{"formula": "CrB2", "sg": "R-3m", "case": "(11-20) surface, 7.2 Å film", "xc": "MACE-MPA-0 (machine-learned potential)", "surface energy σ [J m-2]": 2.90}
{"formula": "B2 YZn", "sg": "Pm-3m", "case": "Ga-on-Zn substitution, 1 of 16 replaced", "xc": "SevenNet-l3i5 (machine-learned potential)", "substitutional energy [eV]": -0.54}
{"formula": "silver nitrate", "sg": "R-3c", "xc": "PBE0", "calculated maximum gap around the Fermi energy [eV]": 4.143, "calculated energy gap between occupied and unoccupied states [eV]": 4.143}
{"formula": "ordered AlAs0.125P0.375Sb0.5", "sg": "R-3m", "xc": "PET-MAD-S 1.6 (machine-learned potential)", "Debye temperature from elastic constants [K]": 348.3}